clean (0001) surface of ruthenium, (cyclopentadienyl)tris(dimethylamido)hafnium adsorbed on a full inhibitor layer of 3-hexyne (bound by hexyne → C6H9* + ½ H2; 3.2 per nm²), cell footprint 1.57 nm² by transition-state theory on r²SCAN+rVV10 (remark: not checked against measurements; with estimated vibrations) → Arrhenius activation energy of molecular desorption (250 °C) 0.75 eV, log10 of the prefactor of molecular desorption in s⁻¹ (250 °C) 19.1, log10 of the rate constant of molecular desorption in s⁻¹ (150 °C) 10.2, log10 of the rate constant of molecular desorption in s⁻¹ (250 °C) 11.9, log10 of the rate constant of molecular desorption in s⁻¹ (350 °C) 13.1
an adlayer of PhEt on Mo(110), 1.75 nm² cell, PhEt: ethylbenzene by rev-vdW-DF2 (remark: not checked against measurements; a forced packing, past saturation) → mean adsorption energy per adsorbate (negative if bound) (2.9 per nm²) -1.91 eV
single Ir atom on unsupported 1H-phase WS<sub>2</sub> monolayer with one substitutional O at an upper-face S site, binding site reached from above, in-plane periodic sheet, 81 atoms per cell excluding the adatom by HSE06+rVV10 on r²SCAN+rVV10 geometries → highest filled level relative to the vacuum (on the atom's side) -5.67 eV, lowest empty level relative to the vacuum (on the atom's side) -4.42 eV
β-Si3N4(0001) with 6.0 NH2 and 6.0 NH per nm², reaction N-TaCl4* + NH3 → N-TaCl3(NH2)* + HCl (co-reactant's ligand exchange; following N-H* + TaCl5 → N-TaCl4* + HCl; the grafted Ta is bonded to one N of the surface; one surface proton has also moved), 1.50 nm² cell by ωB97M-V//r²SCAN+rVV10 (remark: r2SCAN+rVV10 missed its lab check on barriers; the saddle may be that of another motion) → activation barrier (from the adsorbed state) 1.26 eV, transition-state energy (relative to the separated reactants) 0.32 eV, reverse barrier (from an intermediate) 0.45 eV
cleavage of the Ge-O bond in the Ge model cluster Ge(GeH<sub>3</sub>)<sub>3</sub>-OH by aqueous HCl, extra explicit H2O: 3, etchant: 1 mol/L, preassociated, pathway: direct, no adduct by ωB97M-V/C-PCM//B3LYP-D4 (remark: this method missed its lab check; the change with temperature is unreliable) → log10 of the Eyring rate per bond in s⁻¹ (80 °C, 1 mol/L of preassociated etchant) 5.5
SiFI3* -> SiI3* + F* on PtSi(011) with Si termination, in the b < a < c setting by harmonic transition-state theory on r²SCAN+rVV10//rev-vdW-DF2 (remark: the same calculation in rev-vdW-DF2 missed its lab check on barriers; a pose with a barely broken bond is lower; the path may rise further; only an estimate, as no saddle converged; further bonds break past the saddle) → log10 of the forward rate constant in s⁻¹ (200 °C) 11.2, log10 of the forward rate constant in s⁻¹ (300 °C) 11.4, log10 of the forward rate constant in s⁻¹ (400 °C) 11.6, log10 of the backward rate constant in s⁻¹ (300 °C, per site at unit coverages) -3.9
underdense amorphous InGaZnO<sub>4</sub> of density 5.24 g/cm³, O atom (bonded to 3 Ga at 1.84 to 1.94 Å), quenched structure 2, no defects by HSE06 on r²SCAN geometries (remark: such values missed their lab check; a learned potential made the glass) → quadrupole coupling C_Q of ¹⁷O 4.25 MHz
reaction AlCpCl* → Al(Cp)* + Cl* on Al-terminated Al3Ti(110) by RPBE//rev-vdW-DF2 → activation barrier from the adsorbed reactant 0.17 eV
clean (110)-oriented GaAs surface, surface As atom (bonded to 3 Ga, and to Si of the adsorbate; 0.2 Å below the adsorbate-free surface's top heavy atom) beside the adsorbed product of the step SiMe3(NMe2) → SiMe3* + NMe2*, 0.74 nm⁻² coverage by PBEsol ΔSCF on r²SCAN+rVV10 geometries (remark: its lab check passed, but had no case like this; the product may have lower forms) → core-level As 3d5/2 binding-energy shift (relative to the substrate's own line) 0.18 eV
diamond cubic Si in Fd-3m, Pt at a substitutional site neighboring B at a substitutional site (Pt<sub>Si</sub>–B<sub>Si</sub>), charge 0, spin 1/2, about C3v symmetry, nucleus: Si with 1 B at 2.07 Å and 3 Si at 2.38 to 2.40 Å, 2.07 Å from the atom with the most spin, mean of 3 alike by r²SCAN on HSE06 geometries → net spin on the atom (in its Voronoi cell) 0.009 electrons
4H-SiC in P6<sub>3</sub>mc, Ta interstitial (Ta<sub>i</sub>), total spin moment of 1 μB in the 0 charge state and 0 μB in the -1 charge state by HSE (remark: such values missed their lab check) → relaxation energy (charge 0, from the geometry of charge -1) 0.40 eV, Huang Rhys factor (charge 0, from the geometry of charge -1) 7.3, effective phonon energy (charge 0, along the 0/-1 configuration coordinate) 48 meV, relaxation energy (charge -1, from the geometry of charge 0) 0.36 eV, Huang Rhys factor (charge -1, from the geometry of charge 0) 6.2, effective phonon energy (charge -1, along the 0/-1 configuration coordinate) 49 meV
clean TiN (100) facet, reaction Ru(EtCp)2 → C14H17Ru* + H* (by C-H scission, on the surface's metal atoms; Ru(EtCp)2 = bis(ethylcyclopentadienyl)ruthenium) at a full inhibitor layer of trimethoxy(propyl)silane (bound by Si(nPr)(OMe)3 → SiC5H13O2* + CH3O*; 1.7 per nm²), less one molecule per cell,, cell footprint 1.78 nm² by optB88-vdW//r²SCAN+rVV10 (remark: not checked against measurements; a higher saddle may lie on the way; from a constrained structure, not a true saddle; its electronic state is in doubt; other bonds change too) → transition-state energy (relative to the separated reactants) 0.12 eV, activation barrier (from the adsorbed state) 1.29 eV, shift of the transition-state energy by the inhibitor (inhibited less uninhibited surface, each at its best site) -0.09 eV
substitutional N on the O site in a Mo(110)/monoclinic HfO<sub>2</sub>(010)/Mo(110) stack with 5.6 excess O atoms per nm², in m-HfO<sub>2</sub>, 4.5 Å from the outermost atomic plane of the electrode at interface 1, coordinated by 3 Hf, 9.4×10¹³ cm⁻² by HSE (remark: one site in one model; only its sign was checked against measurements) → shift of the electron barrier (positive if the effective work function rises) 0.36 eV
zinc-blende ZnTe, Zr dopant on a Zn site (Zr<sub>Zn</sub>) by r²SCAN+rVV10 with HSE06 band edges (remark: such peaks were too low in GaN) → emission peak if radiative (hole capture at charge 0) 1.03 eV
amorphous SiO<sub>2</sub> film surface with an areal OH density of 4.1/nm², reaction [C11H19O2]* + Mo(CO)6 → [C11H19O2]Mo(CO)5* + CO at a full inhibitor layer of 2,2,6,6-tetramethyl-3,5-heptanedione (enol) (bound by Hthd + OH* → C11H19O2* + H2O; 1.4 per nm²), less one molecule per cell,, surface cell area 1.45 nm², p = 10 Pa by transition-state theory on ωB97M-V//r²SCAN+rVV10 (remark: not checked against measurements; from a constrained structure, not a true saddle; one patch of a glass that a learned potential made; other bonds change too; the slab has a lower form; with estimated vibrations) → log10 of the net rate per site in s⁻¹, ignoring competing reactions (150 °C) -23.0, log10 of the net rate per site in s⁻¹, ignoring competing reactions (250 °C) -18.7, log10 of the net rate per site in s⁻¹, ignoring competing reactions (350 °C) -15.7
baddeleyite-type HfO<sub>2</sub>, H interstitial neighboring a F dopant on an O site (H<sub>i</sub>–F<sub>O</sub>), charge -1, spin 1/2, on the O site with 3 Hf at a mean 2.08 Å, about C1 symmetry, nucleus: F with 1 H at 2.14 Å and 3 Hf at 2.18 to 2.27 Å, part of the defect, 2.19 Å from the atom with the most spin by r²SCAN on HSE06 geometries (remark: this charge is never the stable one) → net spin on the atom (in its Voronoi cell) 0.007 electrons
clean (110) surface of tungsten, reaction Mo(cht)(CO)3 → Mo(cht)(CO)2* + CO* (Mo(cht)(CO)3 = tricarbonyl(cycloheptatriene)molybdenum), cell footprint 1.13 nm² by RPBE//r²SCAN+rVV10 (remark: r2SCAN+rVV10 missed its lab check on barriers) → transition-state energy (relative to the separated reactants) -2.33 eV
the reaction CH3N(CH3)CH2CN(CH3)CH3* → CH3N(CH2)CH2CN(CH3)CH3* + H* on Co(0001) by optB88-vdW//rev-vdW-DF2 (remark: the same calculation in rev-vdW-DF2 missed its lab check) → activation barrier from the adsorbed reactant 0.85 eV
O vacancy in amorphous In–Ga–Zn–O with a cation ratio In:Ga:Zn of 1:4:1, mean value over samples by HISS + transition-state theory with r²SCAN prefactors (remark: a learned potential made the glass; not checked against measurements) → log10 of the defect's diffusivity in cm²/s (charge +2, at 100 °C) -25.4, log10 of the defect's diffusivity in cm²/s (charge +2, at 200 °C) -20.4, log10 of the defect's diffusivity in cm²/s (charge +2, at 300 °C) -17.1, log10 of the defect's diffusivity in cm²/s (charge +2, at 400 °C) -14.8
dissociation of an isolated ZrHF<sub>2</sub> molecule into ZrF<sub>2</sub> and H⁻ upon capture of a free electron by PBE0-D3(BJ)//ωB97X-D3(BJ) (remark: not checked against measurements; a ground state's spin is unsure) → thermochemical threshold energy at 0 K 2.50 eV
zinc-blende InAs in F-43m, interstitial H, charge +1, no free-carrier scattering by PBEsol (partly with r²SCAN force constants) + T-matrix and Boltzmann transport (remark: the same calculation in r2SCAN missed its lab check on dopants that give free carriers; the defect's scattering is probably a little low; the host's gap nearly or wholly closes in this functional; rough, as an atom is too loosely held to be harmonic) → threshold defect concentration (lowering the lattice thermal conductivity at 300 K by 10%) 4.5e+18 cm⁻³, threshold defect concentration (lowering the lattice thermal conductivity at 300 K by 50%) 9.6e+19 cm⁻³
w-CoO(0001) with a bridging OH density of 5.7 × 10¹⁴ cm⁻² (Co native oxide model), aniline adsorbed, cell footprint 1.40 nm² by optB88-vdW//r²SCAN+rVV10 (remark: not checked against measurements; includes a rearrangement of the surface; this method nearly closes the oxide's gap) → molecular adsorption energy (negative if bound) -1.58 eV
asymmetric 39° (2 -1 2)/(3 -7 14) GB in C11b-MoSi<sub>2</sub> by r²SCAN (remark: a lower structure may exist) → radius of the largest interstitial hole, to the nearest nucleus 2.61 Å
clean Si(001)-2x1, one Sn in the nearest non-bonded like site of the top layer, reaction SiH2Cl2(g) → SiHCl2* + H* (dissociative adsorption) at the two atoms of one dimer (bare Si and bare Si), cell cross-section 2.36 nm² parallel to the surface by transition-state theory on HSE06-D3(BJ)//r²SCAN+rVV10 (remark: r2SCAN+rVV10 missed its lab check on barriers) → log10 of the rate constant of crossing the barrier in s⁻¹ (from the adsorbed state, 800 °C) 10.5, log10 of the rate constant of crossing the barrier in s⁻¹ (from the adsorbed state, 1000 °C) 10.8